{"formula": "Ba₂CdF₆", "sg": "I4/mmm", "case": "at the lattice parameters of Ba₂MgF₆", "xc": "HSEsol", "calculated smallest direct gap [eV]": 7.505}
{"formula": "Rb₂CaSe₂O₈", "sg": "R3̄m", "case": "-2.25% biaxial strain in (0001), no Poisson relaxation", "xc": "r²SCAN", "energy relative to the unstrained cell [meV/atom]": 6.865, "mean in-plane stress, positive in tension [GPa]": -2.886}
{"formula": "CsInBiH", "sg": "P3m1", "xc": "r²SCAN", "remark": "doubtful: it includes the strain energy of another functional's geometry", "energy of formation [eV per atom]": -0.36}
{"formula": "W₂FeB₂", "sg": "P4/mbm", "case": "under uniaxial strain of +1% in the [001] direction", "xc": "PBEsol", "density of states within about 0.2 eV of the Fermi level [states/eV per atom]": 0.514, "spin polarisation near the Fermi level [%]": -44.49, "largest spin moment on one atom [μB]": 1.504, "orbital moment of the most magnetic element [μB]": 0.105, "energy relative to the unstrained cell [meV/atom]": 1.110, "uniaxial stress, positive in tension [GPa]": 3.286}